Simulation summary

amorphous SiO$_{2}$ surface bearing 4.1 OH groups per nm², reaction Ru(chd)(CO)3 → Ru(chd)(CO)2* + CO (Ru(chd)(CO)3 = tricarbonyl(1,3-cyclohexadiene)ruthenium) at a full inhibitor layer of butylphosphonic acid (bound by BuPO3H2 + OH* → PC4H10O3* + H2O; 3.4 per nm²), less one molecule per cell,, 1.45 nm² surface unit cell; HSE06-D3(BJ)//r2SCAN+rVV10 (remark: not checked against measurements; from a constrained structure, not a true saddle; one patch of a glass that a learned potential made; the slab has a lower form); saddle-point energy relative to the isolated reactants: 1.41 eV; reaction barrier from the adsorbed state: 2.27 eV; shift of the transition-state energy by the inhibitor, inhibited less uninhibited surface, each at its best site: 0.62 eV